formula, space group, theory, electron effective mass in the lightest direction [mₑ], maximum directional electron effective mass [mₑ], electron DOS mass [mₑ], "energy of the next band above the CBM at the same k-point, relative to the CBM [eV]", smallest vertical gap to the next band up among states near the conduction band edge [eV], splitting between the spin-up and spin-down conduction band minima [eV]
triclinic lanthanum cobalt oxide, No. 2, r2SCAN, 2.23, 9.38, 4.87, 0.15, 0.01, 1.04